First-principles data

With HSE06@PBE, we obtain for antifluorite Li2S in Fm-3m (-1.5% biaxial strain in the (110) plane) a computed bandgap of 4.24 eV.